{"compound": "a-Ga-Zn-O (cation ratio Ga:Zn = 5:1)", "system": "O atom (neighbours Ga at 1.83 Å (which has 4 O), Ga at 1.84 Å (4 O)), defect-free, melt-quenched sample 3, broadened by 1 eV, energy scale aligned to the experimental peak of ZnO", "method": "r2SCAN with a full core hole", "remark": "such values missed their lab check; a learned potential made the glass", "photon energy at which the O K-edge absorption cross section first reaches 0.25 Mb [eV]": 532.28, "center of gravity of the O K-edge absorption from 528 to 548 eV [eV]": 538.05, "energy of the 1st of 3 peaks in the oxygen K-edge X-ray absorption spectrum [eV]": 534.3, "O K-edge XAS peak position (peak 2 of 3) [eV]": 537.6, "hν at O K-edge XAS peak 3 of 3 [eV]": 542.3}
{"compound": "single Cl atom inserted into amorphous Ru70Ta30", "system": "in one cell, at the highest saddle of the easiest endless path, with nearby atoms Ru 2.22, Ta 2.30, Ta 2.42, Ru 2.44, Ru 2.61, Ta 2.77, Ta 2.79 Å away, without zero-point energy", "method": "PBEsol on rescaled r2SCAN geometries", "remark": "not checked against measurements; a most stable site has a host atom moved to another place, and a lower one may have been missed; for H in metallic glasses such barriers are mostly above the measured ones; a learned potential made the glass", "activation energy for diffusion [eV]": 1.66}
{"compound": "wurtzite GaN", "space_group": "P6_3mc, no. 186", "system": "B-N pair (B_Ga–N_i), charge +3, Cs symmetry, local vibrational mode: the 13th highest of 13, in a phonon gap", "method": "r2SCAN meta-GGA", "remark": "its lab check passed, but had no case like this", "harmonic vibrational frequency shift on substituting ¹⁰B for the defect's ¹¹B [1/cm]": 1.0}
{"compound": "hydroxylated anatase TiO2(001), with 4.7 terminal OH per nm²", "system": "N atom (in H3N2; bonded to H and N, and to Ti of the surface; accepting an H bond from O) of the adsorbed product of the step OH* + N2H4 → NHNH2* + H2O, coverage 0.78 per nm²", "method": "r2SCAN+rVV10", "remark": "the real surface's full reconstruction is left out; the product may have lower forms", "bonded N–H distance [Å]": 1.02, "d_N-N [Å]": 1.41, "length of the N-Ti bond to the substrate [Å]": 1.97, "H···acceptor distance of the hydrogen bond accepted from O [Å]": 1.53, "z coordinate relative to the highest non-hydrogen atom of the slab without adsorbate [Å]": 0.1}
{"compound": "AbC–BccB-stacked parallel van der Waals heterobilayer of GaSe-type InS on ZrSe2", "system": "site letters run upward, cations lowercase and anions uppercase, layers constrained to equal in-plane lattice constants", "method": "r2SCAN+rVV10", "remark": "not checked against measurements", "energy relative to AbC AbbA stacking [meV per unit cell]": 13.57, "interlayer spacing d (between the facing atomic planes) [Å]": 3.155, "potential step (top vacuum minus bottom vacuum) [mV]": -38.5, "interlayer shear frequency ω_S in the rigid-layer model [1/cm]": 12.1, "interlayer breathing mode of rigid layers [1/cm]": 28.5, "areal density of electrons transferred from the bottom to the top layer [×10¹² cm⁻²]": 0.97}
{"compound": "hydroxylated monoclinic HfO2(-111), with 2.3 terminal OH and 2.3 bridging OH per nm²", "system": "band of the antisymmetric Si-C stretch of CH3 bonded to Si (mixed with the rock of CH3 bonded to Si; 2 modes per cell) at the reacting site after the step O-H* + SiMe3Cl → O-SiMe3* + HCl, 1.3 nm² cell", "method": "rev-vdW-DF2", "remark": "not checked against measurements; the product may have lower forms", "out-of-plane IR intensity per cell [km/mol]": 0.5}
{"compound": "V_O + S near the interface of a-SiO2 on a-InGaZnO4", "system": "z = 1.6 Å into amorphous SiO2, with z = 0 at interface 1", "method": "HSE06 hybrid DFT", "remark": "one site in one model; not checked against measurements", "energy of the passivation reaction exchanging atoms with orthorhombic S8 (negative if exothermic), Fermi energy at mid-gap of amorphous InGaZnO4 [eV]": 1.61, "passivation energy, H2S in and H2 out, exothermic < 0, Fermi level at amorphous InGaZnO4 mid-gap [eV]": 2.04}
{"compound": "aluminum-doped Hf0.25Zr0.75O2, antipolar orthorhombic phase (Pbca), 6.25% of cation sites doped, 1.56% of oxygen sites vacant as compensation", "system": "zero external stress, random alloy modelled by one Zr23Hf7Al2O63 SQS", "method": "HSE06 on r2SCAN+rVV10 geometries", "remark": "not checked against measurements", "calculated VBM–CBM gap (counting any defect levels) [eV]": 5.31}
{"compound": "second transition state in the aqueous cleavage of the Si-O bond of Si(OSiH3)(OH)2-OH (a cluster model of SiO2) by two HF", "system": "3 further explicit waters, etchant at 1 mol/L, its parts already together, associative path; at this point: 3 H transfers", "method": "B3LYP-D4/C-PCM", "Si-O bond distance (bond to the leaving group) [Å]": 1.673, "abs(ν_imag) [1/cm]": 503}
{"compound": "CoSi2", "space_group": "Fm-3m, no. 225", "system": "Pd-for-Co substitution (Pd_Co)", "method": "optB86b-vdW on r2SCAN geometries", "remark": "not checked against measurements", "solution energy of Pd relative to bulk Pd and bulk Co [eV]": 0.72}
{"compound": "the reaction MoO2(acac)2* → MoO2(CH3C(O)CHC(CH2)O)(acac)* + H* on Mo(111)", "system": "acac: acetylacetonate", "method": "harmonic transition-state theory on r2SCAN+rVV10//rev-vdW-DF2", "remark": "the same calculation in rev-vdW-DF2 missed its lab check on barriers", "log10 of the forward rate coefficient in s⁻¹ at 200 °C": 10.6, "log10 of the forward rate coefficient in s⁻¹ at 300 °C": 11.0, "log10 of the forward rate coefficient in s⁻¹ at 400 °C": 11.3, "log10(k_rev/s⁻¹) at 300 °C, per site at unit coverages": -1.7, "log10 of the reaction probability per gas-surface collision at 300 °C": 0.0}
{"compound": "Al2SbAs", "space_group": "P-4m2, no. 115", "system": "W-for-Al substitution (W_Al), ordered alloy, under the most favorable growth conditions for the defect, Δμ_W = 0 eV and Δμ_Al = -0.48 eV relative to the elemental phases", "method": "r2SCAN+rVV10 with HSE06 band edges", "remark": "not checked against measurements", "formation energy in the +3 charge state with the Fermi level at the valence band maximum [eV]": 3.66, "formation energy in the +2 charge state with the Fermi level at the valence band maximum [eV]": 2.97, "formation energy in the +1 charge state with the Fermi level at the valence band maximum [eV]": 2.67, "formation energy in the 0 charge state with the Fermi level at the valence band maximum [eV]": 3.58, "formation energy in the -1 charge state with the Fermi level at the valence band maximum [eV]": 5.09, "formation energy in the -2 charge state with the Fermi level at the valence band maximum [eV]": 7.05}